Simulation summary

| Crystal | Symmetry | Case | Functional | Remark | Result |
|---|---|---|---|---|---|
| Cl_O substitutional defect in the TaN(001)/m-HfO₂(001)/TaN(001) heterostructure | - | 2.2 Å from the outermost electrode layer at interface 1, site with 2 Hf + 1 Ta nearest neighbours, areal density 7.5×10¹³ cm⁻² | PBEsol | one site in one model | ΔN_Bader of the electrode due to the defect (positive for electrons gained) 0.24; QTAIM atomic charge of Cl -0.73 e |
| gas-phase dissociation SiMe3(NMe2) → SiMe3 + NMe2 | - | - | B2GP-PLYP-D3(BJ)//ωB97X-D3(BJ) | not checked against measurements | BDE at 0 K 4.04 eV |
| c-boron nitride | - | Si(B)-Hᵢ, lowest-energy configuration for each charge state | HSE06 | not checked against measurements | lowest principal value of the force dipole tensor at defect charge q = 0 (positive when it dilates the crystal) 18.7 eV; second-largest principal component of the elastic dipole tensor for charge state 0 (positive if the defect expands the lattice) 26.8 eV; largest principal value of the elastic dipole tensor in charge state 0 (positive for lattice expansion) 26.8 eV |
| N on O's site in amorphous InGaZnO4 | - | mean over 3 sites with 2 Ga + 1 Zn around the replaced O | HSE06 | a learned potential made the glass; not checked against measurements, and a related check on crystals missed; the RPA puts such levels lower in energy | transition level (+/-) below E_c 0.86 eV |
| bond scission of adsorbed CH₃C(CH₂)CH₃ that gives CH₃C(CH₂)CH₂* and H* on ruthenium (101̄5) | - | - | harmonic transition-state theory on rev-vdW-DF2 | this method missed its lab check on barriers | log10(k_f/s⁻¹) at 200 °C 12.2; log10(k_f/s⁻¹) at 300 °C 12.3; log10(k_f/s⁻¹) at 400 °C 12.4; log₁₀(k_−1/s⁻¹), reverse step, per site with θ = 1 for each reacting adsorbate, T = 300 °C 6.2; reactive sticking coefficient at 300 °C (log10) 0.0 |
| amorphous In-Ga oxide (In:Ga = 2:1) | - | In atom (neighbours O at 2.14, 2.15, 2.17, 2.19 and 2.21 Å; nearest metal Ga at 3.31 Å; 4.74 Å from the defect) at an O vacancy (charge +1; the missing O was bonded to 3 In; nearest metals In at 1.9 Å, In at 2.1 Å, In at 2.3 Å, In at 3.4 Å and In at 3.4 Å) | HSE06 on r2SCAN geometries | not checked against measurements; a learned potential made the glass; this method's Ga and In couplings were 30 to 70% too small in two measured radicals; the isotropic part lacks core polarization; this form is never the stable one in HSE06 | ¹¹⁵In isotropic hyperfine coupling constant 150 MHz; ¹¹⁵In A-tensor principal value (smallest by absolute value) 146 MHz; principal value of A(¹¹⁵In) with the second-largest magnitude 146 MHz; principal hyperfine parameter A_ii of ¹¹⁵In (largest in magnitude) 157 MHz |
| hydroxylated monoclinic HfO₂(1̄11) with 2.3 terminal and 2.3 bridging OH per nm², after adsorption of 6.1 HCl per nm² | - | reaction HCl(g) → HCl(surface, split or whole), 1.31 nm^2 surface supercell | (RPA+rSE)@PBEsol//r2SCAN+rVV10 | not checked against measurements; rSE may overbind here | average reaction energy from zero to this coverage -1.22 eV |
| α-quartz silicon(IV) oxide | - | Agᵢ, lowest-energy configuration for each charge state | r2SCAN | a doubtful state; not checked against measurements | lowest eigenvalue of the elastic dipole tensor in charge state -1, with the Fermi level at the VBM (positive for lattice expansion) 6.6 eV; elastic dipole P_mid (intermediate eigenvalue, positive for outward expansion of the crystal), charge -1, E_F = VBM 8.5 eV; largest principal value of the elastic dipole tensor in charge state -1 with the Fermi level at the VBM (positive for lattice expansion) 16.9 eV |
| La_Al in a-Al₂O₃ between molybdenum electrodes with (110) surfaces | - | within the amorphous Al₂O₃ layer, d = 5.6 Å from the electrode's outermost plane, interface 1, 4 O neighbours, 8.9×10¹³ cm^-2 | r2SCAN | one site in one model | ΔN_Bader of the electrode due to the defect (positive for electrons gained) -0.15; QTAIM atomic charge of La 2.14 e; shortest bond length of the La atom, to O 2.31 angstrom |
| the gas-phase dissociation HOCl⁻ (in loosely held pieces) → ClO + H⁻ | - | - | ωB97M-V//ωB97X-D3(BJ) | not checked against measurements | ΔE of dissociation at 0 K 5.18 eV |
| zinc monoselenide | F4̄3m, No. 216 | N solute atom at an Se lattice site, coherent TB on (111),, ortho-twin, in the -1 charge state | PBEsol on r2SCAN geometries | not checked against measurements | dopant segregation energy at the site closest to the fault plane, taken from the side of the polar fault with the lower dopant energy, negative values meaning segregation is favored 0.025 eV; dopant segregation energy at the most favorable site near the fault, taken from the side of the polar fault with the lower dopant energy, negative values meaning segregation is favored 0.007 eV |
| Sn_Ga with added H near the a-Al₂O₃/a-InGaZnO₄ interface | - | in the amorphous InGaZnO₄, 6.9 Å away from interface 1 | HSE06 | one site in one model; includes a wider rearrangement of the stack; not checked against measurements | reaction energy of passivation with H₂ as the atomic reservoir, E_F at midgap of amorphous InGaZnO₄ (negative if exothermic) -2.25 eV |